Simulation summary

Formula	Space group	Case	Functional	Remark	Work function Φ [eV]
Pt₃Ag₂	-	(0001) film, thickness ≈ 12 Å, Cu substituted for the outermost Pt	DFT (r2SCAN)	-	4.65
Pd₂Au₃In₂	-	(100) film, thickness ≈ 9 Å, indices referred to the ordered cell, Cu substituted for the outermost Pd	DFT (PBEsol)	doubtful	4.74
TiPt₈	-	(100) film, thickness ≈ 8 Å, Ni substituted for the outermost Pt	DFT (r2SCAN)	doubtful	4.42
Nb₂Ru₃Al	P4/mmm	(110) surface plane, film thickness 4.4 Å	DFT (PBEsol)	-	4.63
Hf6GaBi2	P-62m	(10-10) surface, 13.1 Å film	HSE12s	-	3.78
Rh₂B	Pnnm	(001) surface plane, film thickness 4.7 Å	HISS+SOC	-	4.99
SrZn₃	Pmmn	(100) surface plane, film thickness 6.4 Å	hybrid DFT (HSE06)	-	2.06
Hf2S	P63/mmc	(10-11) surface, 11.2 Å film	DFT (PBEsol)	-	4.14